Relaxed structures from a DFT study of Ga on Si's site at the C core of the basal 90° Shockley partial in SiC (P63mc)

They can include metastable forms and reference structures, such as a clean host or a free molecule. Learned potentials proposed many of the starting structures, and made any amorphous part.

The defect in the dipole's cell (C448GaSi447, charge -1), relaxed in r2SCAN:
896
Lattice="19.5304 -20.1947 -1.4829 17.7455 20.1947 1.5496 0 0 12.3107" pbc="T T T"
C 7.01 -2.982 -0.084
Si 5.333 -2.253 -0.104
C 19.099 -17.97 -0.038
Si 20.898 -17.347 -0.039
C 20.982 -15.451 -0.014
C 15.688 -15.425 -0.016
Si 17.463 -14.802 -0.011
Si 22.778 -14.829 -0.006
C 17.499 -12.908 0.012
C 22.814 -12.921 0.021
Si 15.737 -12.276 0.013
Si 21.043 -12.287 0.019
Si 26.389 -12.309 0.043
C 10.429 -10.417 0.024
C 15.736 -10.397 0.033
C 21.051 -10.391 0.039
Si 13.963 -9.779 0.033
Si 19.272 -9.76 0.041
Si 24.619 -9.746 0.049
C 8.648 -7.953 0.006
Si 10.42 -7.356 0.039
C 31.813 -5.315 0.026
Si 6.935 -4.852 -0.032
Si 28.179 -4.574 0.036
C 33.735 -2.811 -0.01
C 28.169 -2.6 0.001
Si 31.967 -2.149 -0.025
C 26.396 -10.389 0.051
C 13.941 -7.901 0.052
C 19.25 -7.864 0.061
C 24.614 -7.827 0.065
C 29.973 -7.82 0.051
Si 15.696 -7.258 0.061
Si 21.022 -7.231 0.067
Si 26.399 -7.176 0.066
C 10.412 -5.51 0.063
C 15.644 -5.376 0.087
C 20.968 -5.339 0.089
C 26.383 -5.254 0.081
Si 12.138 -4.818 0.086
Si 17.391 -4.727 0.092
Si 22.737 -4.692 0.096
C 12.083 -2.936 0.135
C 17.278 -2.836 0.117
C 22.621 -2.799 0.126
Si 15.481 -2.218 0.127
Si 20.793 -2.187 0.121
Si 26.225 -2.075 0.133
C 20.578 -0.304 0.14
Si 18.771 0.323 0.131
Si 10.317 -2.409 0.159
C 15.26 -0.335 0.153
Si 13.43 0.282 0.201
Si 24.047 0.369 0.197
C 25.842 -0.219 0.302
C 9.895 -0.586 0.451
C 8.304 -0.563 1.103
C 29.62 -0.194 1.301
C 4.433 -2.881 1.445
Si 7.889 -2.388 1.443
Si 2.712 -2.215 1.448
C 2.923 -0.321 1.408
Si 4.753 0.293 1.364
Si 31.411 0.386 1.423
C 4.913 2.183 1.417
Si 6.759 2.759 1.44
Si 18.243 -17.333 1.504
C 23.655 -15.471 1.528
C 18.327 -15.441 1.525
Si 14.833 -14.777 1.526
Si 20.111 -14.813 1.529
C 14.857 -12.895 1.549
Si 7.767 -7.35 1.538
C 7.779 -5.496 1.522
C 30.998 -2.757 1.528
Si 34.669 -2.185 1.523
Si 29.208 -2.05 1.499
C 34.878 -0.291 1.486
Si 36.682 0.333 1.497
C 31.585 2.275 1.496
Si 33.36 2.882 1.509
Si 28.166 3.02 1.525
C 6.819 4.678 1.491
C 28.179 4.868 1.54
Si 29.949 5.451 1.538
C 8.631 7.24 1.545
C 12.208 9.786 1.548
Si 10.43 10.441 1.543
C 15.8 12.31 1.529
C 21.1 12.282 1.533
Si 17.584 12.931 1.526
Si 22.872 12.887 1.535
Si 12.242 12.976 1.527
C 17.644 14.824 1.504
C 22.908 14.761 1.51
Si 14.099 15.486 1.501
Si 19.435 15.452 1.499
C 19.552 17.348 1.466
Si 17.81 17.995 1.467
C 20.15 -12.913 1.554
C 25.489 -12.941 1.575
Si 13.092 -12.272 1.55
Si 18.384 -12.283 1.555
Si 23.715 -12.296 1.566
C 13.088 -10.407 1.568
C 18.388 -10.394 1.575
C 23.724 -10.387 1.583
Si 11.313 -9.807 1.566
Si 16.613 -9.765 1.576
Si 21.942 -9.755 1.583
Si 27.291 -9.745 1.594
C 11.302 -7.947 1.578
C 16.588 -7.876 1.597
C 21.927 -7.85 1.602
C 27.296 -7.814 1.601
Si 13.053 -7.297 1.593
Si 18.351 -7.243 1.603
Si 23.706 -7.208 1.607
Si 29.08 -7.169 1.589
C 13.019 -5.426 1.621
C 18.295 -5.356 1.626
C 23.664 -5.309 1.628
C 29.092 -5.233 1.576
Si 9.542 -4.916 1.604
Si 14.751 -4.752 1.631
Si 20.053 -4.714 1.632
Si 30.924 -4.659 1.562
Si 25.445 -4.645 1.631
C 10.568 2.052 1.568
C 21.251 2.229 1.648
C 26.431 2.39 1.639
Si 12.299 2.761 1.639
Si 17.702 2.837 1.642
Si 22.988 2.876 1.646
C 12.239 4.675 1.605
C 17.617 4.726 1.612
C 22.923 4.76 1.611
Si 8.633 5.302 1.568
Si 14.016 5.329 1.604
Si 19.379 5.364 1.608
Si 24.664 5.431 1.596
C 13.994 7.241 1.578
C 19.341 7.258 1.584
C 24.644 7.3 1.578
C 29.954 7.319 1.558
Si 12.205 7.869 1.57
Si 17.558 7.879 1.579
Si 22.869 7.894 1.58
Si 28.18 7.921 1.562
C 17.551 9.771 1.557
C 22.857 9.765 1.563
Si 15.776 10.407 1.55
Si 21.089 10.396 1.556
Si 26.397 10.38 1.566
C 9.556 -3.089 1.671
C 14.653 -2.862 1.663
C 19.935 -2.821 1.657
C 25.351 -2.745 1.669
Si 12.868 -2.258 1.684
Si 18.125 -2.201 1.657
Si 23.486 -2.156 1.67
C 17.923 -0.317 1.671
C 23.22 -0.278 1.722
Si 16.107 0.309 1.684
Si 21.419 0.338 1.684
C 15.943 2.202 1.652
C 12.585 -0.385 1.763
Si 10.71 0.202 1.878
Si 26.624 0.544 1.883
Si 7.469 0.213 2.753
Si 28.832 0.548 2.805
C 5.601 -0.375 2.875
C 19.099 -17.97 3.04
Si 20.899 -17.347 3.041
Si 6.934 -4.851 3.045
C 7.007 -2.981 2.994
Si 5.327 -2.257 2.973
C 32.236 -0.262 2.975
Si 2.07 0.32 2.957
Si 34.035 0.349 3.02
C 7.57 2.07 2.955
C 2.232 2.212 2.979
C 34.203 2.239 3.046
C 29.008 2.395 3.041
Si 4.051 2.823 2.974
Si 30.767 2.943 3.043
Si 5.935 5.33 3.031
C 14.976 14.842 3.044
C 20.288 14.805 3.043
Si 22.07 15.421 3.04
Si 16.778 15.465 3.039
C 16.894 17.363 3.012
C 20.982 -15.451 3.065
C 15.688 -15.425 3.061
Si 17.463 -14.802 3.067
Si 22.778 -14.829 3.071
C 17.499 -12.908 3.089
C 22.814 -12.921 3.098
Si 15.737 -12.276 3.091
Si 21.043 -12.287 3.097
Si 26.389 -12.309 3.124
C 10.429 -10.417 3.102
C 15.736 -10.397 3.111
C 21.051 -10.391 3.117
C 26.396 -10.389 3.129
Si 13.963 -9.779 3.111
Si 19.272 -9.76 3.118
Si 24.619 -9.746 3.126
C 8.648 -7.953 3.083
C 13.941 -7.901 3.13
C 19.25 -7.864 3.139
C 24.614 -7.827 3.143
C 29.973 -7.82 3.129
Si 10.42 -7.356 3.116
Si 15.696 -7.259 3.139
Si 21.022 -7.231 3.144
Si 26.399 -7.176 3.144
C 10.412 -5.51 3.141
C 31.813 -5.315 3.104
Si 28.179 -4.574 3.113
C 33.735 -2.811 3.068
C 28.169 -2.6 3.078
Si 31.967 -2.149 3.053
C 9.529 4.742 3.112
C 14.937 4.71 3.149
C 25.546 4.831 3.136
C 30.812 4.816 3.071
Si 11.31 5.309 3.131
Si 16.708 5.352 3.146
Si 22.031 5.381 3.146
Si 27.301 5.466 3.09
C 11.321 7.24 3.11
C 16.673 7.252 3.121
C 21.997 7.267 3.122
C 27.295 7.326 3.1
Si 9.53 7.865 3.094
Si 14.884 7.871 3.114
Si 20.22 7.883 3.119
Si 25.52 7.912 3.113
C 9.537 9.795 3.082
C 14.883 9.774 3.093
C 20.208 9.767 3.098
C 25.511 9.772 3.106
Si 13.105 10.418 3.086
Si 18.438 10.403 3.092
Si 23.738 10.386 3.099
C 13.127 12.332 3.069
C 18.457 12.299 3.069
C 23.739 12.258 3.079
Si 14.92 12.945 3.065
Si 20.234 12.918 3.068
C 15.645 -5.377 3.164
C 20.968 -5.339 3.167
C 26.383 -5.254 3.159
Si 12.137 -4.816 3.164
Si 17.391 -4.727 3.17
Si 22.737 -4.692 3.174
C 12.085 -2.935 3.212
C 17.279 -2.836 3.195
C 22.621 -2.799 3.204
Si 10.321 -2.397 3.237
Si 15.481 -2.218 3.204
Si 20.792 -2.187 3.199
Si 26.225 -2.075 3.21
C 15.26 -0.335 3.232
C 20.578 -0.304 3.218
Si 18.77 0.323 3.209
C 13.249 2.168 3.201
C 18.609 2.215 3.185
C 23.868 2.26 3.191
Ga 9.535 2.689 3.16
Si 15.015 2.815 3.185
Si 20.358 2.851 3.181
Si 25.57 2.97 3.175
C 20.278 4.737 3.152
Si 13.426 0.278 3.277
Si 24.047 0.369 3.274
C 25.842 -0.219 3.379
C 9.903 -0.567 3.534
C 8.31 -0.556 4.175
C 29.621 -0.194 4.379
Si 4.754 0.293 4.441
C 4.433 -2.88 4.526
Si 7.891 -2.385 4.518
Si 2.712 -2.214 4.527
C 2.924 -0.32 4.488
Si 31.411 0.386 4.501
C 4.917 2.183 4.513
Si 6.768 2.756 4.501
C 19.552 17.347 4.545
Si 17.81 17.995 4.545
C 18.003 19.891 4.518
Si 18.243 -17.333 4.582
C 23.655 -15.471 4.607
C 18.327 -15.441 4.603
Si 14.833 -14.777 4.604
Si 20.111 -14.813 4.607
C 14.857 -12.894 4.626
C 20.15 -12.913 4.631
Si 13.092 -12.272 4.628
Si 18.383 -12.283 4.632
Si 23.714 -12.297 4.644
C 13.088 -10.407 4.646
Si 11.313 -9.807 4.644
Si 7.767 -7.35 4.616
C 7.779 -5.496 4.599
Si 30.924 -4.659 4.64
C 30.998 -2.757 4.606
Si 34.669 -2.185 4.6
Si 29.208 -2.05 4.577
C 34.878 -0.291 4.564
Si 36.682 0.333 4.575
C 31.585 2.275 4.574
Si 33.36 2.882 4.587
Si 28.166 3.02 4.602
C 6.82 4.676 4.567
C 28.179 4.868 4.618
Si 8.633 5.301 4.627
Si 29.949 5.451 4.615
C 8.63 7.24 4.641
C 29.954 7.319 4.636
Si 12.205 7.869 4.646
Si 28.18 7.921 4.64
C 12.208 9.785 4.63
C 17.551 9.771 4.634
C 22.857 9.765 4.64
Si 10.43 10.441 4.621
Si 15.776 10.407 4.628
Si 21.089 10.396 4.633
Si 26.397 10.38 4.644
C 15.8 12.31 4.607
C 21.1 12.282 4.611
Si 17.584 12.931 4.604
Si 22.872 12.887 4.612
Si 12.242 12.976 4.605
C 17.644 14.824 4.582
C 22.908 14.762 4.588
Si 14.099 15.486 4.579
Si 19.435 15.451 4.577
C 25.486 -12.944 4.654
C 18.388 -10.394 4.653
C 23.724 -10.388 4.661
Si 16.613 -9.765 4.654
Si 21.943 -9.755 4.661
Si 27.292 -9.745 4.671
C 11.302 -7.947 4.655
C 16.588 -7.876 4.675
C 21.927 -7.85 4.68
C 27.296 -7.815 4.679
Si 13.053 -7.297 4.671
Si 18.351 -7.243 4.681
Si 23.706 -7.209 4.685
Si 29.08 -7.169 4.667
C 13.019 -5.426 4.699
C 18.295 -5.356 4.704
C 23.665 -5.309 4.706
C 29.092 -5.233 4.654
Si 9.542 -4.915 4.68
Si 14.752 -4.752 4.708
Si 20.053 -4.714 4.71
Si 25.445 -4.645 4.709
C 9.557 -3.087 4.746
C 14.655 -2.863 4.742
C 19.935 -2.821 4.735
C 25.351 -2.745 4.747
Si 18.125 -2.201 4.735
Si 23.486 -2.157 4.748
C 17.923 -0.317 4.749
C 15.944 2.202 4.73
C 21.251 2.229 4.725
C 26.431 2.39 4.716
Si 12.308 2.758 4.741
Si 17.702 2.836 4.719
Si 22.988 2.876 4.724
C 12.238 4.672 4.68
C 17.617 4.726 4.69
C 22.923 4.76 4.689
Si 14.016 5.328 4.681
Si 19.379 5.364 4.686
Si 24.664 5.431 4.674
C 13.994 7.241 4.657
C 19.341 7.258 4.661
C 24.644 7.3 4.655
Si 17.558 7.879 4.656
Si 22.869 7.894 4.657
Si 12.87 -2.261 4.761
C 12.59 -0.389 4.845
C 23.22 -0.278 4.8
Si 16.107 0.309 4.762
Si 21.419 0.338 4.761
C 10.58 2.048 4.819
Si 10.719 0.186 4.983
Si 26.624 0.544 4.961
Si 7.5 0.211 5.82
Si 28.832 0.548 5.883
Si 5.334 -2.252 6.049
C 5.619 -0.361 5.95
Si 2.071 0.321 6.035
C 7.687 2.105 6.039
C 19.098 -17.97 6.119
Si 20.898 -17.346 6.119
C 20.982 -15.451 6.143
C 15.688 -15.425 6.139
Si 17.462 -14.802 6.145
Si 22.778 -14.828 6.149
Si 6.935 -4.851 6.122
C 7.011 -2.981 6.07
C 33.735 -2.811 6.146
Si 31.967 -2.149 6.131
C 32.236 -0.262 6.053
Si 34.035 0.349 6.097
C 2.232 2.213 6.06
C 34.203 2.239 6.124
C 29.008 2.395 6.119
Si 4.049 2.824 6.053
Si 30.767 2.943 6.121
C 30.812 4.816 6.149
Si 5.934 5.328 6.105
C 13.127 12.332 6.147
C 18.458 12.299 6.147
Si 14.92 12.945 6.142
Si 20.234 12.918 6.145
C 14.976 14.842 6.121
C 20.288 14.806 6.121
Si 22.07 15.421 6.118
Si 16.778 15.465 6.117
C 16.894 17.363 6.09
C 17.498 -12.908 6.167
C 22.813 -12.921 6.177
Si 15.736 -12.276 6.169
Si 21.042 -12.287 6.175
Si 26.39 -12.317 6.199
C 10.429 -10.417 6.179
C 15.735 -10.397 6.188
C 21.051 -10.391 6.195
C 26.399 -10.395 6.206
Si 13.963 -9.779 6.189
Si 19.272 -9.76 6.196
Si 24.62 -9.748 6.204
C 8.648 -7.953 6.161
C 13.941 -7.901 6.208
C 19.25 -7.864 6.217
C 24.615 -7.829 6.22
C 29.974 -7.821 6.207
Si 10.42 -7.356 6.193
Si 15.696 -7.258 6.217
Si 21.022 -7.231 6.222
Si 26.399 -7.177 6.221
C 10.412 -5.51 6.218
C 15.645 -5.376 6.243
C 20.968 -5.339 6.244
C 26.383 -5.254 6.236
C 31.813 -5.314 6.182
Si 12.138 -4.818 6.242
Si 17.391 -4.727 6.248
Si 28.179 -4.574 6.191
C 28.169 -2.6 6.156
Si 9.565 2.683 6.218
C 9.53 4.627 6.192
C 14.94 4.711 6.227
C 20.278 4.737 6.229
C 25.546 4.831 6.214
Si 11.319 5.293 6.206
Si 16.709 5.353 6.223
Si 22.031 5.381 6.223
Si 27.301 5.466 6.168
C 11.311 7.224 6.186
C 16.673 7.253 6.199
C 21.997 7.267 6.2
C 27.295 7.326 6.177
Si 9.529 7.87 6.172
Si 14.884 7.871 6.192
Si 20.22 7.883 6.197
Si 25.52 7.912 6.19
C 9.538 9.796 6.162
C 14.883 9.773 6.171
C 20.208 9.767 6.176
C 25.511 9.772 6.184
Si 13.105 10.419 6.165
Si 18.438 10.403 6.169
Si 23.738 10.386 6.176
C 23.739 12.258 6.157
Si 22.737 -4.693 6.251
C 12.084 -2.937 6.291
C 17.279 -2.836 6.273
C 22.621 -2.799 6.282
Si 10.319 -2.408 6.316
Si 15.482 -2.218 6.282
Si 20.793 -2.187 6.276
Si 26.225 -2.075 6.288
C 15.262 -0.336 6.311
C 20.578 -0.304 6.296
Si 18.771 0.323 6.286
C 13.27 2.171 6.288
C 18.609 2.215 6.262
C 23.868 2.26 6.269
Si 15.028 2.817 6.268
Si 20.358 2.851 6.259
Si 25.57 2.97 6.253
Si 13.433 0.28 6.355
Si 24.047 0.369 6.352
C 25.842 -0.219 6.457
C 9.898 -0.584 6.616
C 8.308 -0.562 7.256
C 29.62 -0.194 7.457
Si 4.761 0.293 7.516
C 4.436 -2.877 7.601
Si 7.889 -2.391 7.597
Si 2.714 -2.213 7.604
C 2.929 -0.319 7.564
C 34.878 -0.291 7.642
Si 31.411 0.386 7.578
C 4.936 2.184 7.582
Si 6.784 2.765 7.585
C 6.821 4.677 7.646
C 19.552 17.348 7.623
Si 17.81 17.995 7.623
C 18.003 19.891 7.597
Si 18.242 -17.333 7.659
C 23.656 -15.471 7.684
C 18.326 -15.441 7.68
Si 14.833 -14.777 7.682
Si 20.11 -14.812 7.685
C 14.857 -12.894 7.704
C 20.15 -12.913 7.709
C 25.488 -12.945 7.731
Si 13.092 -12.272 7.706
Si 18.383 -12.283 7.71
Si 23.714 -12.296 7.721
C 13.088 -10.407 7.723
C 18.388 -10.394 7.73
C 23.725 -10.388 7.738
Si 11.313 -9.807 7.721
Si 16.613 -9.765 7.732
Si 21.943 -9.755 7.738
Si 27.292 -9.747 7.749
C 11.302 -7.947 7.733
Si 7.766 -7.351 7.693
Si 13.053 -7.297 7.749
Si 29.08 -7.169 7.744
C 7.778 -5.497 7.676
C 29.092 -5.233 7.731
Si 30.924 -4.658 7.717
C 30.998 -2.757 7.683
Si 34.669 -2.185 7.678
Si 29.208 -2.05 7.654
Si 36.682 0.333 7.653
C 31.585 2.275 7.651
Si 33.359 2.882 7.664
Si 28.166 3.02 7.68
C 28.179 4.868 7.696
Si 8.631 5.283 7.711
Si 29.948 5.451 7.693
C 8.637 7.221 7.71
C 13.993 7.24 7.734
C 19.341 7.258 7.739
C 24.644 7.3 7.733
C 29.954 7.319 7.714
Si 12.203 7.863 7.723
Si 17.559 7.879 7.734
Si 22.869 7.894 7.735
Si 28.18 7.921 7.718
C 12.207 9.781 7.706
C 17.551 9.771 7.712
C 22.857 9.765 7.718
Si 10.43 10.441 7.699
Si 15.776 10.407 7.706
Si 21.089 10.396 7.711
Si 26.397 10.38 7.721
C 15.8 12.31 7.685
C 21.1 12.282 7.689
Si 17.585 12.931 7.682
Si 22.872 12.887 7.69
Si 12.242 12.976 7.683
C 17.644 14.824 7.659
C 22.908 14.762 7.666
Si 14.099 15.486 7.657
Si 19.435 15.452 7.655
C 16.588 -7.876 7.753
C 21.928 -7.85 7.758
C 27.296 -7.816 7.756
Si 18.351 -7.243 7.759
Si 23.707 -7.21 7.763
C 13.019 -5.426 7.777
C 18.295 -5.356 7.782
C 23.665 -5.31 7.783
Si 9.541 -4.919 7.759
Si 14.751 -4.751 7.786
Si 20.053 -4.714 7.788
Si 25.445 -4.645 7.786
C 9.555 -3.093 7.825
C 14.652 -2.86 7.819
C 19.935 -2.821 7.812
C 25.351 -2.745 7.824
Si 12.866 -2.258 7.839
Si 18.125 -2.201 7.813
Si 23.486 -2.156 7.825
C 17.924 -0.317 7.828
Si 16.109 0.309 7.841
Si 21.419 0.338 7.839
C 10.512 2.085 7.821
C 15.949 2.202 7.811
C 21.252 2.229 7.802
C 26.431 2.39 7.794
Si 12.306 2.765 7.804
Si 17.706 2.837 7.799
Si 22.988 2.876 7.801
C 12.239 4.672 7.759
C 17.618 4.726 7.768
C 22.923 4.76 7.766
Si 14.02 5.329 7.758
Si 19.38 5.365 7.763
Si 24.664 5.431 7.752
C 12.58 -0.378 7.921
C 23.22 -0.279 7.877
Si 26.624 0.544 8.039
Si 10.703 0.187 8.051
Si 7.495 0.208 8.902
C 5.619 -0.361 9.029
Si 28.832 0.548 8.96
C 7.01 -2.982 9.149
Si 5.333 -2.252 9.128
C 32.236 -0.262 9.131
Si 2.073 0.321 9.111
C 7.684 2.105 9.121
C 2.238 2.213 9.134
Si 4.057 2.825 9.129
C 19.098 -17.97 9.194
Si 20.897 -17.346 9.193
C 20.982 -15.451 9.219
C 15.688 -15.425 9.217
Si 17.463 -14.802 9.222
Si 22.777 -14.828 9.226
C 17.498 -12.908 9.245
Si 15.736 -12.276 9.246
C 8.648 -7.954 9.239
Si 6.935 -4.852 9.201
C 33.735 -2.811 9.223
C 28.169 -2.6 9.234
Si 31.967 -2.149 9.208
Si 34.034 0.349 9.175
C 34.202 2.24 9.201
C 29.008 2.395 9.197
Si 30.767 2.943 9.198
C 30.812 4.816 9.226
Si 5.934 5.33 9.187
Si 27.301 5.466 9.246
Si 9.53 7.863 9.249
C 9.538 9.791 9.238
C 14.883 9.773 9.248
Si 13.105 10.417 9.242
Si 18.438 10.403 9.247
C 13.127 12.331 9.224
C 18.458 12.299 9.224
C 23.739 12.257 9.234
Si 14.92 12.945 9.22
Si 20.235 12.918 9.223
C 14.976 14.842 9.199
C 20.289 14.807 9.199
Si 22.071 15.423 9.195
Si 16.778 15.465 9.194
C 16.894 17.363 9.168
C 22.813 -12.92 9.253
Si 21.042 -12.287 9.252
Si 26.39 -12.316 9.278
C 10.429 -10.417 9.257
C 15.735 -10.397 9.266
C 21.051 -10.391 9.272
C 26.399 -10.394 9.284
Si 13.963 -9.779 9.266
Si 19.272 -9.76 9.274
Si 24.62 -9.748 9.282
C 13.941 -7.901 9.285
C 19.25 -7.864 9.294
C 24.615 -7.829 9.298
C 29.974 -7.821 9.283
Si 10.42 -7.357 9.271
Si 15.695 -7.258 9.294
Si 21.022 -7.231 9.3
Si 26.399 -7.177 9.299
C 10.412 -5.511 9.296
C 15.644 -5.376 9.32
C 20.968 -5.339 9.322
C 26.383 -5.254 9.314
C 31.813 -5.314 9.259
Si 12.138 -4.818 9.319
Si 17.391 -4.727 9.325
Si 22.737 -4.693 9.329
Si 28.179 -4.574 9.269
C 18.613 2.215 9.34
C 23.868 2.26 9.347
Si 9.549 2.691 9.299
Si 15.023 2.817 9.341
Si 20.36 2.851 9.337
Si 25.57 2.97 9.331
C 9.528 4.628 9.273
C 14.938 4.71 9.305
C 20.278 4.737 9.307
C 25.546 4.831 9.291
Si 11.321 5.293 9.288
Si 16.71 5.352 9.301
Si 22.032 5.381 9.301
C 11.312 7.221 9.265
C 16.673 7.252 9.276
C 21.997 7.267 9.277
C 27.295 7.326 9.255
Si 14.884 7.871 9.27
Si 20.22 7.883 9.274
Si 25.52 7.912 9.268
C 20.208 9.767 9.254
C 25.511 9.772 9.261
Si 23.738 10.385 9.254
C 12.083 -2.935 9.368
C 17.278 -2.835 9.35
C 22.621 -2.799 9.359
Si 10.318 -2.407 9.392
Si 15.48 -2.218 9.36
Si 20.793 -2.187 9.354
Si 26.225 -2.075 9.366
C 15.258 -0.334 9.388
C 20.579 -0.304 9.374
Si 13.427 0.28 9.434
Si 18.772 0.323 9.364
Si 24.047 0.369 9.43
C 13.252 2.171 9.357
C 25.842 -0.219 9.535
C 9.897 -0.577 9.688
C 8.308 -0.56 10.334
C 29.62 -0.194 10.535
C 2.929 -0.319 10.642
Si 4.76 0.294 10.597
Si 18.243 -17.333 10.736
C 4.436 -2.877 10.679
Si 7.89 -2.39 10.676
Si 2.713 -2.213 10.682
Si 29.208 -2.05 10.732
C 34.878 -0.291 10.718
Si 36.682 0.333 10.73
Si 31.411 0.386 10.656
C 4.935 2.184 10.66
C 31.585 2.275 10.729
Si 6.782 2.766 10.673
Si 33.359 2.882 10.742
C 6.82 4.677 10.725
C 17.644 14.824 10.737
C 22.908 14.762 10.744
Si 14.099 15.486 10.734
Si 19.435 15.452 10.732
C 19.553 17.349 10.7
Si 17.811 17.996 10.7
C 18.005 19.891 10.673
C 23.654 -15.471 10.76
C 18.327 -15.441 10.758
Si 14.833 -14.777 10.759
Si 20.111 -14.813 10.762
C 14.857 -12.895 10.782
C 20.15 -12.913 10.787
C 25.486 -12.943 10.808
Si 13.092 -12.272 10.784
Si 18.383 -12.283 10.788
Si 23.713 -12.296 10.799
C 13.088 -10.407 10.801
C 18.388 -10.394 10.808
C 23.724 -10.388 10.816
Si 11.313 -9.807 10.799
Si 16.613 -9.765 10.809
Si 21.942 -9.755 10.816
Si 27.292 -9.745 10.827
C 11.302 -7.947 10.811
C 16.588 -7.876 10.83
C 21.927 -7.85 10.835
C 27.296 -7.815 10.834
Si 7.767 -7.351 10.771
Si 13.053 -7.297 10.826
Si 18.351 -7.243 10.836
Si 23.706 -7.209 10.84
Si 29.08 -7.169 10.822
C 7.779 -5.497 10.754
C 29.092 -5.233 10.809
Si 9.541 -4.918 10.836
Si 30.924 -4.659 10.795
C 30.998 -2.757 10.761
Si 34.669 -2.185 10.755
Si 28.166 3.02 10.758
C 12.239 4.673 10.838
C 17.618 4.727 10.845
C 22.923 4.76 10.844
C 28.179 4.868 10.773
Si 8.631 5.284 10.798
Si 14.02 5.329 10.838
Si 19.38 5.365 10.841
Si 24.664 5.431 10.829
Si 29.948 5.451 10.771
C 8.637 7.222 10.787
C 13.993 7.24 10.812
C 19.341 7.258 10.816
C 24.644 7.3 10.811
C 29.954 7.319 10.791
Si 12.203 7.863 10.804
Si 17.559 7.879 10.812
Si 22.869 7.894 10.813
Si 28.18 7.921 10.795
C 12.207 9.781 10.783
C 17.552 9.771 10.79
C 22.857 9.765 10.796
Si 10.43 10.441 10.775
Si 15.776 10.407 10.783
Si 21.089 10.396 10.789
Si 26.397 10.38 10.799
C 15.801 12.31 10.762
C 21.1 12.282 10.766
Si 17.585 12.931 10.759
Si 22.872 12.887 10.768
Si 12.242 12.976 10.76
C 13.018 -5.426 10.854
C 18.295 -5.355 10.86
C 23.665 -5.309 10.861
Si 14.751 -4.751 10.864
Si 20.053 -4.714 10.865
Si 25.445 -4.645 10.864
C 9.556 -3.092 10.9
C 14.651 -2.86 10.897
C 19.935 -2.821 10.89
C 25.351 -2.745 10.902
Si 12.865 -2.258 10.918
Si 18.125 -2.201 10.89
Si 23.486 -2.157 10.903
C 17.924 -0.317 10.904
Si 16.108 0.31 10.917
Si 21.419 0.338 10.917
C 10.509 2.087 10.872
C 15.948 2.202 10.882
C 21.252 2.229 10.881
C 26.431 2.39 10.872
Si 12.305 2.766 10.883
Si 17.705 2.837 10.874
Si 22.988 2.876 10.88
C 12.578 -0.377 11
C 23.22 -0.279 10.955
Si 10.7 0.189 11.13
Si 26.624 0.544 11.116
Si 7.495 0.21 11.985
Si 28.832 0.548 12.038
C 5.616 -0.361 12.108
C 32.236 -0.262 12.208
Si 2.07 0.321 12.188
C 7.685 2.105 12.201
C 2.23 2.213 12.208
Si 4.046 2.825 12.204
C 16.894 17.363 12.245
Si 34.035 0.349 12.252
C 34.203 2.239 12.278
C 29.008 2.395 12.275
Si 30.767 2.943 12.276
C 30.812 4.816 12.304
Si 5.933 5.33 12.268
Si 27.301 5.466 12.323
C 11.311 7.225 12.344
C 27.295 7.326 12.333
Si 9.529 7.871 12.326
Si 14.884 7.872 12.348
Si 25.52 7.912 12.346
C 9.538 9.797 12.313
C 14.883 9.774 12.325
C 20.208 9.767 12.331
C 25.511 9.772 12.339
Si 13.105 10.419 12.318
Si 18.438 10.403 12.325
Si 23.738 10.385 12.332
C 13.127 12.332 12.301
C 18.458 12.299 12.302
C 23.739 12.257 12.312
Si 14.92 12.945 12.297
Si 20.234 12.918 12.301
C 14.976 14.842 12.277
C 20.289 14.806 12.276
Si 22.071 15.423 12.273
Si 16.779 15.465 12.272
C 13.266 2.173 12.427
C 18.609 2.215 12.418
C 23.868 2.26 12.425
Si 9.564 2.683 12.383
Si 15.026 2.818 12.415
Si 20.358 2.851 12.414
Si 25.57 2.97 12.409
C 9.53 4.628 12.353
C 14.94 4.712 12.382
C 20.278 4.737 12.385
C 25.546 4.831 12.369
Si 11.319 5.295 12.371
Si 16.71 5.353 12.379
Si 22.031 5.381 12.379
C 16.674 7.253 12.353
C 21.997 7.267 12.355
Si 20.22 7.883 12.352
C 18.003 19.891 13.75
